Computed values

Compound & Symmetry & System & experimental value & Functional & Remark & Result \\
\hline
trigonal Ag1 Cu1 F6 & P312, No. 149 & - & - & PET-MAD-S 1.6 (machine-learned potential) & - & elastic constant C44 20.83 GPa; Poisson's ratio (Hill average) 0.354; longitudinal speed of sound in a polycrystal 4.470 km/s; transverse speed of sound in a polycrystal 2.127 km/s; elastic Debye temperature 310.0 K \\
trigonal Cs1 F6 K1 Te1 & P312, No. 149 & - & - & SevenNet-l3i5 (machine-learned potential) & - & elastic constant C44 7.36 GPa; Poisson's ratio (Hill average) 0.341; longitudinal speed of sound in a polycrystal 3.007 km/s; transverse speed of sound in a polycrystal 1.476 km/s; elastic Debye temperature 170.2 K \\
rhombohedral Co3 Ir1 Y2 & R-3m, No. 166 & - & - & PET-OMat-S (machine-learned potential) & - & elastic constant C44 45.31 GPa; Poisson's ratio (Hill average) 0.333; longitudinal speed of sound in a polycrystal 4.216 km/s; transverse speed of sound in a polycrystal 2.110 km/s; elastic Debye temperature 280.1 K \\
cubic Ir1 Mo1 Sc1 Ta1 & F-43m, No. 216 & lattice fixed to that of TiTaMoIr & - & HSE06 & - & elastic constant C44 97.19 GPa; Poisson's ratio (Hill average) 0.313; longitudinal speed of sound in a polycrystal 5.508 km/s; transverse speed of sound in a polycrystal 2.874 km/s; elastic Debye temperature 383.6 K \\
LaCr2AlO6 & R3 & - & - & r2SCAN & not the ground state & elastic constant C44 94.61 GPa; largest spin moment on one atom 2.553 μB; Poisson's ratio (Hill average) 0.287; longitudinal speed of sound in a polycrystal 7.615 km/s; transverse speed of sound in a polycrystal 4.161 km/s; elastic Debye temperature 625.5 K \\
trigonal Mn3 Se1 Te3 Zn1 & P3m1, No. 156 & - & - & PET-OMat-S (machine-learned potential) & - & elastic constant C44 10.97 GPa; Poisson's ratio (Hill average) 0.351; longitudinal speed of sound in a polycrystal 3.419 km/s; transverse speed of sound in a polycrystal 1.639 km/s; elastic Debye temperature 176.8 K \\
hexagonal Al3 Ce1 Fe2 & P6/mmm, No. 191 & - & - & SevenNet-0 (machine-learned potential) & not the ground state & elastic constant C44 66.87 GPa; Poisson's ratio (Hill average) 0.302; longitudinal speed of sound in a polycrystal 5.329 km/s; transverse speed of sound in a polycrystal 2.836 km/s; elastic Debye temperature 371.9 K \\
cubic Cu1 Fe4 Hf1 & F-43m, No. 216 & - & - & PBEsol & - & elastic constant C44 112.3 GPa; largest spin moment on one atom 1.593 μB; Poisson's ratio (Hill average) 0.276; longitudinal speed of sound in a polycrystal 5.530 km/s; transverse speed of sound in a polycrystal 3.077 km/s; elastic Debye temperature 441.4 K \\
rhombohedral F6 Ir1 Zn1 & R-3, No. 148 & - & - & SevenNet-l3i5 (machine-learned potential) & - & elastic constant C44 5.75 GPa; Poisson's ratio (Hill average) 0.316; longitudinal speed of sound in a polycrystal 2.399 km/s; transverse speed of sound in a polycrystal 1.244 km/s; elastic Debye temperature 172.3 K \\
rhombohedral Ba1 Cu2 Ir1 & R-3m, No. 166 & lattice fixed to that of BaNiCu2 & - & PET-OMat-S (machine-learned potential) & - & elastic constant C44 8.84 GPa; Poisson's ratio (Hill average) 0.367 \\
rhombohedral In1 S1 Sc2 & R-3m, No. 166 & - & - & MACE-MPA-0 (machine-learned potential) & - & elastic constant C44 56.20 GPa; Poisson's ratio (Hill average) 0.265; longitudinal speed of sound in a polycrystal 5.336 km/s; transverse speed of sound in a polycrystal 3.018 km/s; elastic Debye temperature 361.8 K \\
tetragonal Al1 Nb1 Ni2 & P4/mmm, No. 123 & lattice fixed to that of NbPd2Al & unstrained Al1 Nb1 Ni2 (Heusler, Fm-3m): Debye temperature = 300 K & PET-OMat-S (machine-learned potential) & - & elastic constant C44 67.56 GPa; Poisson's ratio (Hill average) 0.249; longitudinal speed of sound in a polycrystal 4.846 km/s; transverse speed of sound in a polycrystal 2.800 km/s; elastic Debye temperature 371.7 K \\
trigonal Ge4 Ru1 & P3121, No. 152 & - & - & r2SCAN & - & elastic constant C44 57.31 GPa; Poisson's ratio (Hill average) 0.326; longitudinal speed of sound in a polycrystal 4.750 km/s; transverse speed of sound in a polycrystal 2.416 km/s; elastic Debye temperature 311.1 K \\
Al7As4Sb3 & R3 & - & - & SevenNet-l3i5 (machine-learned potential) & - & elastic constant C44 22.23 GPa; Poisson's ratio (Hill average) 0.319; Vickers hardness (empirical estimate) 3.692 GPa; longitudinal speed of sound in a polycrystal 4.926 km/s; transverse speed of sound in a polycrystal 2.539 km/s; elastic Debye temperature 283.2 K \\
hexagonal Lu3 Sb2 Te1 & P63/mmc, No. 194 & - & - & PET-MAD-S 1.6 (machine-learned potential) & - & elastic constant C44 58.42 GPa; Poisson's ratio (Hill average) 0.238; longitudinal speed of sound in a polycrystal 3.694 km/s; transverse speed of sound in a polycrystal 2.167 km/s; elastic Debye temperature 236.7 K \\
tetragonal Cu1 Ge4 Ir8 Li3 & I4/mmm, No. 139 & - & - & PET-OMAD-S (machine-learned potential) & - & elastic constant C44 80.96 GPa; Poisson's ratio (Hill average) 0.309; longitudinal speed of sound in a polycrystal 4.510 km/s; transverse speed of sound in a polycrystal 2.369 km/s; elastic Debye temperature 336.0 K \\
ZrRu5Si4 & P4/mmm & - & - & MACE-MPA-0 (machine-learned potential) & - & elastic constant C44 62.95 GPa; Poisson's ratio (Hill average) 0.339; longitudinal speed of sound in a polycrystal 6.622 km/s; transverse speed of sound in a polycrystal 3.265 km/s; elastic Debye temperature 457.1 K \\
trigonal Al2 Ba1 O8 Ti2 & P-3, No. 147 & - & - & SevenNet-l3i5 (machine-learned potential) & - & elastic constant C44 22.45 GPa; Poisson's ratio (Hill average) 0.322; longitudinal speed of sound in a polycrystal 5.719 km/s; transverse speed of sound in a polycrystal 2.933 km/s; elastic Debye temperature 381.0 K \\
trigonal C4 Si1 Ta2 Ti1 & P3m1, No. 156 & - & - & PET-OMat-S (machine-learned potential) & - & elastic constant C44 54.28 GPa; Poisson's ratio (Hill average) 0.342; longitudinal speed of sound in a polycrystal 5.927 km/s; transverse speed of sound in a polycrystal 2.903 km/s; elastic Debye temperature 412.0 K \\
tetragonal Ga1 In4 Ti5 & P4/mmm, No. 123 & - & - & PET-OMat-S (machine-learned potential) & - & elastic constant C44 76.28 GPa; Poisson's ratio (Hill average) 0.268; longitudinal speed of sound in a polycrystal 4.894 km/s; transverse speed of sound in a polycrystal 2.756 km/s; elastic Debye temperature 344.8 K \\
rhombohedral Hg3 S3 Te4 Zn4 & R3m, No. 160 & - & - & Stillinger-Weber (force field) & - & elastic constant C44 19.47 GPa; Poisson's ratio (Hill average) 0.357; longitudinal speed of sound in a polycrystal 3.888 km/s; transverse speed of sound in a polycrystal 1.833 km/s; elastic Debye temperature 206.3 K \\
Ga3VO7 & R3m & - & - & PET-MAD-S 1.6 (machine-learned potential) & - & elastic constant C44 62.34 GPa; Poisson's ratio (Hill average) 0.330; longitudinal speed of sound in a polycrystal 6.853 km/s; transverse speed of sound in a polycrystal 3.450 km/s; elastic Debye temperature 504.9 K \\
rhombohedral Al1 Hg1 S1 Sb1 & R3m, No. 160 & - & - & PET-OMat-S (machine-learned potential) & - & elastic constant C44 20.57 GPa; Poisson's ratio (Hill average) 0.287; longitudinal speed of sound in a polycrystal 3.614 km/s; transverse speed of sound in a polycrystal 1.975 km/s; elastic Debye temperature 214.1 K \\
tetragonal Pt1 Ru8 & I4/mmm, No. 139 & - & - & PET-OMat-S (machine-learned potential) & - & elastic constant C44 227.0 GPa; Poisson's ratio (Hill average) 0.250; longitudinal speed of sound in a polycrystal 6.235 km/s; transverse speed of sound in a polycrystal 3.601 km/s; elastic Debye temperature 493.9 K \\
tetragonal C5 Cu1 N6 O1 Os1 & I4mm, No. 107 & - & - & PET-OMat-S (machine-learned potential) & - & elastic constant C44 3.79 GPa; Poisson's ratio (Hill average) 0.329 \\
tetragonal Nb5 Ru1 & P4/mmm, No. 123 & - & - & MACE-MPA-0 (machine-learned potential) & - & elastic constant C44 28.02 GPa; Poisson's ratio (Hill average) 0.403; longitudinal speed of sound in a polycrystal 5.506 km/s; transverse speed of sound in a polycrystal 2.218 km/s; elastic Debye temperature 288.7 K \\
tetragonal N1 O2 Pb1 Ta1 & P4/mmm, No. 123 & lattice fixed to that of BaTaNO2 & - & SevenNet-l3i5 (machine-learned potential) & - & elastic constant C44 86.44 GPa; Poisson's ratio (Hill average) 0.269; longitudinal speed of sound in a polycrystal 5.353 km/s; transverse speed of sound in a polycrystal 3.009 km/s; elastic Debye temperature 411.8 K \\
tetragonal C6 Si5 Sn1 & P-4m2, No. 115 & - & - & PET-MAD-S 1.6 (machine-learned potential) & - & elastic constant C44 192.7 GPa; Poisson's ratio (Hill average) 0.188; Vickers hardness (empirical estimate) 23.27 GPa; longitudinal speed of sound in a polycrystal 9.902 km/s; transverse speed of sound in a polycrystal 6.140 km/s; elastic Debye temperature 900.5 K \\
RbAuF6 & R-3m & - & - & PET-MAD-S 1.6 (machine-learned potential) & - & elastic constant C44 6.68 GPa; Poisson's ratio (Hill average) 0.275; longitudinal speed of sound in a polycrystal 2.497 km/s; transverse speed of sound in a polycrystal 1.391 km/s; elastic Debye temperature 181.3 K \\
tetragonal Ni1 Pt2 Sn1 & P4/mmm, No. 123 & - & - & SevenNet-l3i5 (machine-learned potential) & - & elastic constant C44 52.46 GPa; Poisson's ratio (Hill average) 0.372; longitudinal speed of sound in a polycrystal 4.063 km/s; transverse speed of sound in a polycrystal 1.834 km/s; elastic Debye temperature 246.1 K \\
orthorhombic In2 La1 & Cmmm, No. 65 & lattice fixed to that of CeIn2 & - & SevenNet-l3i5 (machine-learned potential) & - & elastic constant C44 21.95 GPa; Poisson's ratio (Hill average) 0.387; longitudinal speed of sound in a polycrystal 3.311 km/s; transverse speed of sound in a polycrystal 1.420 km/s; elastic Debye temperature 160.9 K \\
rhombohedral Cu1 Ge1 Mn2 O6 & R3, No. 146 & - & - & PET-OMat-S (machine-learned potential) & - & elastic constant C44 21.12 GPa; Poisson's ratio (Hill average) 0.394; longitudinal speed of sound in a polycrystal 6.007 km/s; transverse speed of sound in a polycrystal 2.516 km/s; elastic Debye temperature 387.3 K \\